{"compound": "Ni4SnGeS8", "space_group": "F-43m, No. 216", "method": "DFT-PBEsol", "D(E) averaged from about 0.4 eV below to about 0.4 eV above EF [states/eV per atom]": 0.677, "alloy formation enthalpy from the Fd-3m parent compounds Ni2GeS4 and Ni2SnS4 [meV/atom]": 6.183}
{"compound": "FrLiHgS2", "space_group": "I-4m2, No. 119", "system": "In_Hg, doped with 11.1% indium", "method": "DFT-PBEsol", "remark": "doubtful", "total magnetization of the cell [Bohr magnetons]": 0.433, "max. atomic spin moment ms [Bohr magnetons]": 0.024}
{"compound": "TiW4", "space_group": "I4/m, No. 87", "system": "(100) slab, film thickness 10.6 Å", "method": "r²SCAN+SOC", "electron work function [eV]": 4.41}
{"compound": "potassium iododichloride", "space_group": "R-3m, No. 166", "system": "Se_I, 1/7 substitution", "method": "DFT-PBEsol", "total magnetization of the cell [Bohr magnetons]": 1, "max. atomic spin moment ms [Bohr magnetons]": 0.505}
{"compound": "strontium hexafluorogermanate", "space_group": "Fm-3m, No. 225", "system": "(110) slab, film thickness 5.9 Å", "method": "DFT-PBEsol", "electron affinity χ [eV]": 3.01}
{"compound": "Ta3MoAs3P", "space_group": "Cm, No. 8", "system": "(010) slab, film thickness 5.0 Å", "method": "DFT (r2SCAN)", "electron work function [eV]": 4.41}
{"compound": "Zn4Al3", "space_group": "P6_3/m, No. 176", "system": "(0001) slab, film thickness 11.5 Å", "method": "DFT-PBEsol", "remark": "doubtful", "E_surf [J m-2]": 0.70}
{"compound": "PdNiTe", "space_group": "Pnma", "system": "(010) surface, 7.5 Å film", "method": "hybrid DFT (HSE06)", "remark": "doubtful: it includes the strain energy of another functional's geometry", "E_surf [J m-2]": 0.88}
{"compound": "LaAs5", "space_group": "P21/m", "system": "Pb substituting for As (5-fold site), 1 in 30", "method": "hybrid DFT (HSE06)", "remark": "doubtful: it includes the strain energy of another functional's geometry", "substitution energy [eV]": 0.76}
{"compound": "α-Ga4GeO8", "space_group": "C2/m, No. 12", "method": "r²SCAN+rVV10", "computed largest Eg near the Fermi energy [eV]": 3.094, "computed HOMO-LUMO energy gap ΔEHL [eV]": 3.094}
{"compound": "yttrium selenide fluoride", "space_group": "P4/nmm, No. 129", "system": "(100) slab, film thickness 11.5 Å", "method": "hybrid DFT (HSE06)", "E_surf [J m-2]": 0.65}
{"compound": "SnGe4S2Se3", "space_group": "R3m, No. 160", "system": "Va_Ge^{0} (site 2 of 4), calculated in a cell of 40 atoms", "method": "hybrid DFT (HSE06)", "computed largest Eg near the Fermi energy [eV]": 0.254, "computed HOMO-LUMO energy gap ΔEHL [eV]": 0.000}
{"compound": "LaPdAuGe2", "space_group": "P4/nmm", "system": "(100) surface, 4.4 Å film", "method": "DFT-PBEsol", "E_surf [J m-2]": 1.18}
{"compound": "IrNi2Ge", "space_group": "P4/mmm", "system": "Cu substituting for Ir, 1 in 8", "method": "hybrid DFT (HSE06)", "D(E) averaged from about 0.4 eV below to about 0.4 eV above EF [states/eV per atom]": 0.411}
{"compound": "tetragonal Cu3AsS4", "system": "Se_Cu (site 1 of 2), 1/12 substitution", "method": "DFT (r2SCAN)", "a-axis length [angstrom]": 5.258, "length of lattice vector c [angstrom]": 10.90, "avg. dopant–NN distance (4 neighbors) [angstrom]": 2.663, "volume change per atom [%]": 3.613}
{"compound": "TaTe4", "space_group": "C2/c", "system": "Ag substituting for Ta, 1 in 6", "method": "vdW-DF3-opt2", "computed HOMO-LUMO energy gap ΔEHL [eV]": 0.043}
{"compound": "MgMoF5", "space_group": "C2/c", "method": "DFT (r2SCAN)", "remark": "not the ground state", "a-axis length [angstrom]": 8.612, "lattice constant b [angstrom]": 6.394, "length of lattice vector c [angstrom]": 7.506}
{"compound": "MgZn2Te3", "space_group": "Cc, No. 9", "system": "(010) slab, film thickness 19.8 Å", "method": "hybrid DFT (HSE06)", "computed minimum direct band gap [eV]": 2.657}
{"compound": "NbVO5", "space_group": "P4/nmm, No. 129", "system": "(100) slab, film thickness 13.5 Å", "method": "DFT (r2SCAN)", "ionization potential (IP) [eV]": 7.89}
{"compound": "LiNaPb2Br4Cl2", "space_group": "P1, No. 1", "method": "DFT (r2SCAN)", "directionally averaged hole effective mass (harmonic mean) [m0]": 1.280, "alloy formation enthalpy from the R3 parent compounds LiNaPb2Cl6 and LiNaPb2Br6 [meV/atom]": 4.928}
{"compound": "Rh4Ni3Ge", "space_group": "I4/mmm, No. 139", "system": "(100) slab, film thickness 5.7 Å", "method": "HSE03", "magnetic moment [μ_B/atom]": 0.81}
{"compound": "CsCl-type TiRu", "method": "r²SCAN+rVV10", "D(E) averaged from about 0.4 eV below to about 0.4 eV above EF [states/eV per atom]": 0.246}
{"compound": "Zr8ZnN4", "space_group": "P-1, No. 2", "method": "r²SCAN+D3(BJ)-ATM", "D(E) averaged from about 0.4 eV below to about 0.4 eV above EF [states/eV per atom]": 0.543}
{"compound": "YAgSSe", "space_group": "R-3m, No. 166", "system": "(0001) slab, film thickness 10.9 Å", "method": "DFT (r2SCAN)", "E_surf [J m-2]": 0.32}
{"compound": "Zr3Fe2Si3", "space_group": "Cmcm", "system": "Ge substituting for Si (next to 2 Fe and 7 Zr), 1 in 18", "method": "DFT (r2SCAN)", "substitution energy [eV]": 0.16}
{"compound": "ruthenium monoboride", "space_group": "Immm, No. 71", "system": "(010) slab, film thickness 12.3 Å", "method": "DFT (LDA)", "D(E) averaged from about 0.2 eV below to about 0.2 eV above EF [states/eV per atom]": 0.513}
{"compound": "MgAg2GeS4", "space_group": "I-4, No. 82", "method": "DFT-PBEsol", "compression modulus [GPa]": 65}
{"compound": "hcp gold", "method": "optB86b-vdW", "remark": "doubtful", "D(E) averaged from about 0.4 eV below to about 0.4 eV above EF [states/eV per atom]": 0.323}
{"compound": "SnSi5C2Ge4", "space_group": "P1", "system": "neutral Ge vacancy (site 2 of 4), 24-atom cell, from the pure elements", "method": "DFT (LDA)", "remark": "doubtful: it includes the strain energy of another functional's geometry", "energy of formation [eV]": -0.30}
{"compound": "MgYScAl", "space_group": "F-43m", "system": "neutral Al-on-Y antisite, 32-atom cell", "method": "SCAN", "D(E) averaged from about 0.4 eV below to about 0.4 eV above EF [states/eV per atom]": 0.642}
{"compound": "Ba8Ir4CuAu3", "space_group": "R3m, No. 160", "method": "DFT (r2SCAN)", "volumetric mass density [g/cm^3]": 6.880, "mean nearest-neighbour distance [angstrom]": 2.917, "a-axis length [angstrom]": 9.106, "length of lattice vector c [angstrom]": 25.43, "mean Cu–neighbor distance (3 nearest neighbors) [angstrom]": 2.482, "mean Au–neighbor distance (3 nearest neighbors) [angstrom]": 2.681}
{"compound": "La2SnI2", "space_group": "P-3m1, No. 164", "system": "free-standing 2D crystal, 3 ML", "method": "DFT (LDA)", "ionization potential (IP) [eV]": 4.74}